Simulation summary

Formula & Space group & Method & Remark & Mixing energy relative to Sc$_{2}$CdS$_{4}$ and Sc$_{2}$MgS$_{4}$ in the Fd$\bar{3}$m structure [meV per atom] \\
\hline
ordered Sc$_{2}$Mg$_{0.5}$Cd$_{0.5}$S$_{4}$ & F$\bar{4}$3m, no. 216 & HSE06 & doubtful: it includes the strain energy of another functional's geometry & 1.012 \\